DFT results

K on Ba's site in Ruddlesden-Popper Ba2ZrO4 (I4/mmm) (in the growth that favours it most) was studied in r2SCAN with HSE06 band edges, where its formation energy with the Fermi level at midgap equals -0.39 eV.
Ta on Nb's site in Nb2O2(Se2O5)(SeO3)2 (Pc) (site 2a at 0.35 0.49 0.89, in the growth that favours it most) was studied in r2SCAN with HSE06 band edges, where its formation energy with the Fermi level at midgap equals 0.19 eV.
Within r2SCAN with HSE06 band edges, substitutional O on the N site (O(N)) in Sr3BN3 (P4/mmm) (1c site (0.5, 0.5, 0), most favorable growth conditions for this defect) (remark: further charges may be stable) is found to have a formation energy with the Fermi level at midgap of -0.30 eV.
Substitutional La on the Ba site (La(Ba)) in Ba3AlB3O9 (R-3) (growth conditions giving the lowest defect formation energy) was studied in r2SCAN with HSE06 band edges (remark: further charges may be stable), where its formation energy with the Fermi level at midgap equals 0.23 eV.
Substitutional Ru on the Ti site (Ru(Ti)) in rhombohedral TiBaO3 (R3m) (growth conditions giving the lowest defect formation energy) was studied in r2SCAN with HSE06 band edges (remark: further charges may be stable), where its formation energy with the Fermi level at midgap equals -0.05 eV.
Within r2SCAN with HSE06 band edges, a Ti-on-Hf antisite (Ti(Hf)) in ordered Hf0.5Ti0.5O2 (P2/c) (growth conditions giving the lowest defect formation energy) is found to have a formation energy with the Fermi level at midgap of 0.85 eV.
Within r2SCAN with HSE06 band edges, substitutional Sb on the Ge site (Sb(Ge)) in ordered Ge0.25Si0.75O2 (P3221) (growth conditions giving the lowest defect formation energy) is found to have a formation energy with the Fermi level at midgap of 1.93 eV.
Interstitial Cu (Cu(i)) in rutile SnO2 (growth conditions giving the lowest defect formation energy) was studied in r2SCAN with HSE06 band edges, where its formation energy with the Fermi level at midgap equals 0.52 eV.
Substitutional Al on the Ti site (Al(Ti)) in Sn7Ti3O20 (Cmmm) (lattice site 2a (0 0 0), growth environment most favourable for its incorporation) was studied in r2SCAN with HSE06 band edges (remark: further charges may be stable), where its formation energy with the Fermi level at midgap equals 0.59 eV.
Within r2SCAN+rVV10 with HSE06 band edges, a Ge-on-Ga antisite (Ge(Ga)) in GaBa2GeN (P21/m) (growth conditions giving the lowest defect formation energy) (remark: further charges may be stable) is found to have a formation energy with the Fermi level at midgap of 0.12 eV.
Within r2SCAN with HSE06 band edges, substitutional Ti on the Y site (Ti(Y)) in Al5Y3O12 garnet (growth conditions giving the lowest defect formation energy) is found to have a formation energy with the Fermi level at midgap of 0.76 eV.
Substitutional Nb on the Zr site (Nb(Zr)) in ordered Hf0.75Zr0.25O2 (P1) (growth conditions giving the lowest defect formation energy) was studied in r2SCAN with HSE06 band edges, where its formation energy with the Fermi level at midgap equals -0.51 eV.